{"compound": "an extra Ti atom in amorphous Ru80P20", "system": "relaxed from the largest voids, mean over sites", "method": "PBEsol on r2SCAN geometries", "remark": "not checked against measurements; a learned potential made the glass; other atoms move most in some hops", "dissolution energy at the saddle point of the lowest-barrier hop, relative to bulk Ti [eV]": 0.79}
{"compound": "an extra Mo atom in amorphous Ru50Ti50", "system": "relaxed from the largest voids, mean over sites", "method": "RPBE on r2SCAN geometries", "remark": "not checked against measurements; a learned potential made the glass", "dissolution energy at the saddle point of the lowest-barrier hop, relative to bulk Mo [eV]": 1.98}